Formula  Case  Theory  Remark  Expansion (+) or contraction (−) of the 7–8 cation layer spacing relative to bulk (numbering starts at the face with the higher vacuum level) [%]
free-standing (101) slab of tetragonal (P42/nmc) Hf<sub>0.5</sub>Zr<sub>0.5</sub>O<sub>2</sub> with 8 cation layers  indexed with a = 3.6 Å, b = 3.6 Å, c = 5.2 Å, Hf and Zr on alternating planes, each surface with 4 × (2 F in place of one O) per 45 Å²  r2SCAN+rVV10  not checked against measurements; it may have no barrier to the lower form; only metastable  4.8